Calculated properties

1. La3Pd2Au3 [Cmcm], (110) surface, 7.7 Å film: WC work function 2.65 eV
2. NbNiAl2 [P4/mmm], (110) surface, 10.1 Å film: PET-OMat-S (machine-learned potential) surface energy 1.75 J/m²
3. Sr3V2O8 [R-3m], Nb substituting for V, 1 in 4: r2SCAN lattice constant a 5.691 Å, lattice constant c 20.11 Å, mean distance from the doped site to its 4 nearest neighbours 1.834 Å, change in volume per atom 2.914 %
4. intermetallic PuRh3 [Pm-3m], (111) face, 6.8-Å-thick slab: SCAN+rVV10 (remark: doubtful: it includes the strain energy of another functional's geometry) surface energy 2.34 J/m²
5. chromium carbide Cr23C6 [Fm-3m], substitutional aluminum on the chromium site (Al_Cr) (4-fold site), substitution level 1/23: r2SCAN density of states within about 0.4 eV of the Fermi level 0.834 states/eV per atom
6. ordered GaTe0.125Se0.625S0.25 [Pm], neutral gallium monovacancy (V_Ga) (site 5 of 8), relative to the pure elements, supercell of 32 atoms: rVV10 formation energy 2.28 eV
7. Mg3Ir2RhIn3 [P-62m]: SevenNet-0 (machine-learned potential) formation energy -0.36 eV per atom
8. Ga2Al2NP3 [R3m], (11-20) face, 9.2-Å-thick slab: r2SCAN surface energy 0.52 J/m²
9. ordered Ga0.2Al0.8As0.4Sb0.6 [Cm], (010) face, 8.4-Å-thick slab: PBEsol electron affinity 4.21 eV
10. InFeB2O6 [R-3], substitutional aluminum on the indium site (Al_In), substitution level 1/4: HSE06 (remark: not the ground state; doubtful: it includes the strain energy of another functional's geometry) substitution energy -2.82 eV
11. Y6Au5Sn [Cmmm]: LDA (remark: doubtful: it includes the strain energy of another functional's geometry) formation energy -0.88 eV per atom
12. strontium palladium fluoride SrPdF4 [I4/mcm], substitutional lead on the strontium site (Pb_Sr), substitution level 1/4: r2SCAN+rVV10 calculated widest gap near the Fermi level 2.244 eV, calculated gap between filled and empty levels 1.688 eV
13. cerium silicide CeSi [Pnma]: PBEsol density of states within about 0.2 eV of the Fermi level 3.180 states/eV per atom, spin polarisation near the Fermi level 45.41 %, largest spin moment on one atom 0.429 μB
14. Sn4Sb3Te [Cmmm], substitutional selenium on the tellurium site (Se_Te), substitution level 1/4: PBEsol substitution energy -0.21 eV
15. ZrTa4Nb3N8 [P3m1]: PET-OMat-S (machine-learned potential) formation energy -1.17 eV per atom
16. Ba2NbN3 [C2/c]: PBEsol+DMFT largest lasting moment of a d shell in the paramagnet 0.058 μB, largest instantaneous moment of a d shell 1.582 μB
17. intermetallic ZrGaAl2 [I4/mmm], neutral aluminum-on-zirconium antisite (Al_Zr), relative to the pure elements, supercell of 36 atoms: r2SCAN+SOC (remark: doubtful: it includes the strain energy of another functional's geometry) formation energy 3.15 eV
18. SrAg2S2 [P-3m1]: HLE17 hole mass (harmonic mean over directions) 0.556 m_e
19. SrPF [Cmcm]: PBEsol+D3(BJ) density of states within about 0.4 eV of the Fermi level 0.152 states/eV per atom
20. Al4As3P [Pm-3m]: r2SCAN (remark: doubtful) density of states within about 0.4 eV of the Fermi level 0.346 states/eV per atom
21. tantalum hydride TaH2 [Fm-3m], (111) face, 20.8-Å-thick slab: r2SCAN+SOC work function 4.03 eV
22. MgZnIn [P-6m2], (11-20) surface, 13.9 Å film: LDA density of states within about 0.2 eV of the Fermi level 0.399 states/eV per atom
23. La3Pt4Cd4 [Immm]: PET-OMAD-S (machine-learned potential) elastic Debye temperature 139.6 K
24. calcium cadmium oxide Ca2CdO3, thin (001)-oriented layer, roughly 10 Å in thickness, corresponding to a {110} face of the cubic parent: rMGGAC calculated smallest direct gap 2.159 eV